Computed values

orthorhombic Sc3Se4 (space group Cmmm, orthorhombic) | r2SCAN+rVV10, from the optical spectrum | plasma energy of the free electrons: 3.47 eV
monoclinic ordered Cs0.5Rb1.5MgI4 (space group Pm, monoclinic) | r2SCAN+rVV10 | formation energy: -1.5 eV per atom